Simulation summary

InGa2P2As in P3m1, at 4 GPa by GW (G₀W₀@PBE) => theoretical band gap 0.91 eV
K2HgO2 in I4/mmm, -0.5% uniaxial strain along [110] by PBE+SOC => theoretical band gap 1.99 eV
AuCuNiSn in Pmm2, #25 by DFT-PBE (remark: doubtful: it includes the strain energy of another functional's geometry) => formation energy 0.00 eV per atom
Ca₃Hf₂O₉Zr in P4/mmm, #123 by DFT-PBEsol => theoretical smallest direct gap 3.699 eV
AlGaO₃ in R3c, #161, -3% uniaxial strain along [0001] by SevenNet-l3i5 (machine-learned potential) => energy relative to the unstrained cell 8.726 meV/atom, uniaxial stress, positive in tension -9.841 GPa
Se₄SnV in P3̄m1, #164 by DFT-PBEsol => density of states within about 0.2 eV of the Fermi level 0.433 states/eV per atom, spin polarisation near the Fermi level 67.59 %, largest spin moment on one atom 1.247 μB
Ba₂Cu₃LaO₇ in Pmmm, #47, at 2.5 GPa by DFT-r2SCAN (remark: doubtful) => density of states within about 0.4 eV of the Fermi level 0.280 states/eV per atom
FeNbS₄ in P6̄m2, #187, no spin by LDA (VWN) => density of states within about 0.2 eV of the Fermi level 0.881 states/eV per atom